First-principles data

Compound & Symmetry & Method & Formation enthalpy [eV/atom] \\
\hline
Ir7Ga8 & Pm-3m & DFT-r2SCAN & -0.4 \\
orthorhombic HfPbO₄ & No. 65 & r2SCAN+rVV10 & -2.4 \\
ScMn31Si8B12 & Pm & DFT-r2SCAN & -0.3 \\
monoclinic iron(II) thiocyanate & No. 12 & r2SCAN+rVV10 & 0.1 \\
SbP8 & P-1 & r2SCAN+rVV10 & 0.0 \\
orthorhombic TiK₃S₃ & No. 64 & DFT-r2SCAN & -1.5 \\
rhombohedral Mo₆SnMg₃O₁₆ & No. 166 & DFT-r2SCAN & -2.2 \\
rhombohedral Al₃FeZn₂O₈ & No. 166 & r2SCAN+U & -2.7 \\